{"compound": "PbCdSSe", "space_group": "R3m", "method": "DFT (PBEsol)", "formation energy [eV/atom]": -0.48}
{"compound": "BiSb3Te6", "system": "Ge substitutional on Sb (site 1 of 3) in a sheet, 1 in every 6 substituted", "method": "DFT (PBEsol)", "theoretical maximum bandgap in the neighbourhood of the Fermi energy [eV]": 0.731, "theoretical E_LUMO − E_HOMO [eV]": 0.000}
{"compound": "Hf5ZrC6", "space_group": "C2/m", "method": "DFT (PBEsol)", "electronic DOS in a window of about ±0.4 eV centered on the Fermi energy [states/eV per atom]": 0.147}
{"compound": "ordered CdS0.75Te0.25(11-20) surface", "space_group": "R-3m", "system": "7.8 Å thick", "method": "AM05", "remark": "doubtful: it includes the strain energy of another functional's geometry", "E_surf [J/m^2]": 0.50}
{"compound": "InTe", "system": "sheet", "method": "DFT-LDA", "ionization potential (IP) [eV]": 5.64}
{"compound": "C15 ScAl2", "space_group": "Fd-3m", "system": "Zr substitutional on Sc, 1 in every 8 substituted", "method": "PET-OMat-S (machine-learned potential)", "substitutional energy [eV]": -0.09}
{"compound": "zinc blende InAs", "observed": "shear modulus 28 GPa, Young's modulus 74 GPa, C11 83.29 GPa (zinc blende, 300 K), C12 45.29 GPa (300 K), C44 39.59 GPa (single crystal, 293 K), Poisson's ratio 0.3", "method": "GFN1-xTB (tight binding)", "modulus of rigidity (Hill average) [GPa]": 12.92, "E_Hill [GPa]": 35.83, "C11 [GPa]": 63.42, "C12 [GPa]": 47.32, "C44 [GPa]": 17.74, "isotropic Poisson ratio (VRH)": 0.387}
{"compound": "LiAlS2", "space_group": "R3m", "method": "DFT (PBE)", "unit-cell parameter a [Å]": 3.796, "unit-cell parameter c [Å]": 19.48, "theoretical density [g cm⁻³]": 2.008, "average nearest-neighbour interatomic distance [Å]": 2.247, "minimum interatomic distance [Å]": 2.139}
{"compound": "ordered Mg0.75Cd0.25O", "space_group": "P3m1", "method": "DFT (PBEsol)", "formation energy [eV/atom]": -2.26}
{"compound": "Cd2AsCl(11-20) surface", "space_group": "P3m1", "system": "6.7 Å thick", "method": "RPBE", "remark": "doubtful: it includes the strain energy of another functional's geometry", "E_surf [J/m^2]": 0.16}
{"compound": "In2GeSiO7", "space_group": "Cm", "system": "F substitutional on O (site 3 of 5), 1 in every 21 substituted", "method": "DFT-LDA", "remark": "doubtful: it includes the strain energy of another functional's geometry", "substitutional energy [eV]": 0.69}
{"compound": "PbCdTe2(11-20) surface", "space_group": "R-3m", "system": "9.0 Å thick", "method": "r2SCAN+rVV10", "EA [eV]": 4.18}
{"compound": "Re2AlB2(110) surface", "space_group": "Cmmm", "system": "8.8 Å thick", "method": "DFT-LDA", "average nearest-neighbour interatomic distance [Å]": 2.074, "height difference between the highest and lowest nuclei in the film [Å]": 7.548, "minimum interatomic distance [Å]": 1.771}
{"compound": "LiAg", "space_group": "P3m1", "system": "neutral Ag vacancy (site 2 of 2), 36-atom cell, Ag-rich", "method": "PET-OMat-S (machine-learned potential)", "formation energy [eV]": 0.83}
{"compound": "B4Al4P6SbAs", "space_group": "Imm2", "method": "r2SCAN meta-GGA", "atomic volume [Å^3/atom]": 17.0}
{"compound": "gamma-TiFeH2", "space_group": "Cmmm", "system": "Al substitutional on Fe, Al doping level: 25%", "method": "optB86b-vdW", "electronic DOS in a window of about ±0.4 eV centered on the Fermi energy [states/eV per atom]": 0.562, "electron spin polarization in an energy window around EF [%]": 0.17, "net spin magnetisation per cell [μ_B]": 0.627, "largest local magnetic moment (spin contribution) [μ_B]": 1.136}
{"compound": "brannerite-type CdV2O6", "space_group": "C2/m", "system": "(010) surface, 3.5 Å film", "method": "vdW-DF-C09", "EA [eV]": 5.15}
{"compound": "α-SnO", "space_group": "P4/nmm", "system": "sheet, 1 layer", "method": "rev-vdW-DF2", "formation energy [eV/atom]": -1.36}
{"compound": "NaPtInPb(110) surface", "space_group": "F-43m", "system": "7.3 Å thick", "method": "DFT (PBE)", "remark": "doubtful: it includes the strain energy of another functional's geometry", "E_surf [J/m^2]": 0.26}
{"compound": "GeSi2N4", "space_group": "Imma", "system": "neutral Ge vacancy, supercell size: 28 atoms", "method": "PBEsol0", "theoretical E_LUMO − E_HOMO [eV]": 0.000, "largest local magnetic moment (spin contribution) [μ_B]": 0.480}
{"compound": "WMoGe2Si2", "space_group": "Amm2", "system": "(010) surface, 7.0 Å film", "method": "MACE-MPA-0 (machine-learned potential)", "E_surf [J/m^2]": 1.63}
{"compound": "L12 Fe3Pt(111) surface", "space_group": "Pm-3m", "system": "6.5 Å thick", "method": "DFT (PBE)", "work function φ [eV]": 4.82}
{"compound": "ordered SnSi0.5Ge1.5N4", "space_group": "Pm", "method": "revPBE", "remark": "doubtful: it includes the strain energy of another functional's geometry", "formation energy [eV/atom]": 0.18}
{"compound": "LiNbO2", "space_group": "P6_3/mmc", "method": "r2SCAN meta-GGA", "theoretical lowest direct band-gap energy E_dir [eV]": 1.844}
{"compound": "NiSi(001) surface", "space_group": "Pmmn", "system": "9.4 Å thick", "method": "MACE-MPA-0 (machine-learned potential)", "remark": "doubtful", "E_surf [J/m^2]": 1.97}
{"compound": "ZrNi", "system": "(010) film, approximately 10 Å thick, with Ti on the outermost Zr sites", "method": "DFT (PBE)", "average nearest-neighbour interatomic distance [Å]": 2.550, "out-of-plane distance between the outermost atoms [Å]": 7.148, "substituent–host NN distance in the slab [Å]": 2.483}
{"compound": "CrCo(110) surface", "space_group": "P4/mmm", "system": "8.6 Å thick", "method": "DFT (PBE)", "remark": "doubtful", "work function φ [eV]": 4.63}
{"compound": "Pt4NiPdSi3", "space_group": "Pm", "method": "PET-OMat-S (machine-learned potential)", "atomic volume [Å^3/atom]": 14.2}
{"compound": "NbV2C3", "space_group": "Immm", "method": "PET-MAD-S 1.6 (machine-learned potential)", "formation energy [eV/atom]": -0.59}
{"compound": "ordered Ta0.5Nb0.5SSe", "space_group": "P3m1", "method": "PBE+D3(BJ)", "unit-cell parameter a [Å]": 3.361, "unit-cell parameter c [Å]": 12.34}
{"compound": "ZrTi2GeO8", "space_group": "Pm", "system": "neutral Ge-on-Ti antisite (site 2 of 2), 24-atom supercell, referenced to the pure elements", "method": "r2SCAN+rVV10", "remark": "doubtful: it includes the strain energy of another functional's geometry", "formation energy [eV]": 4.75}
{"compound": "ilmenite-type MnSnO3", "method": "AM05", "largest local magnetic moment (spin contribution) [μ_B]": 4.434}